- S substituting for Al at the coincidence interface of Al-terminated θ-CuAl2(001) with two sheets of graphene, area per solute 1.08 nm², commensurate at 3:20 surface cells, twist angle of 15°, in-plane strains of 3.5% and -0.4% in the graphene: r2SCAN+rVV10 (remark: not checked against measurements; an idealized interface, with no sites tried inside the graphene) E_seg^FS, substitutional solute from bulk CuAl2 to the CuAl2 fracture surface (negative = bound) -1.84 eV
- Cu substituting for Al at the coincidence interface of Al-terminated θ-CuAl2(001) with Ti(0001), 1 antisite per 1.08 nm², 3:15 surface-cell coincidence, twist 15°, Ti strain 0.1% and -3.6%: r²SCAN (remark: not checked against measurements; an idealized interface, with no sites tried inside the Ti; the partner has distorted; may not be fully relaxed; the host has moments that may be an artifact; the interface was relaxed in a higher electronic state; the conductor would break within itself first) ΔE_seg (free surface) for an antisite atom moving from a bulk CuAl2 substitutional site onto the CuAl2 fracture surface, negative if bound -0.24 eV
- Si substituting for Cu at the coincidence interface of Al-terminated θ-CuAl2(001) with TiN(001), one solute atom per 0.72 nm², matched at 1:4 surface cells, rotated by 0°, TiN strained by 0.3% and 0.3%: r²SCAN (remark: not checked against measurements; an idealized interface, with no sites tried inside the TiN) E_seg^FS, substitutional solute from bulk CuAl2 to the CuAl2 fracture surface (negative = bound) 0.03 eV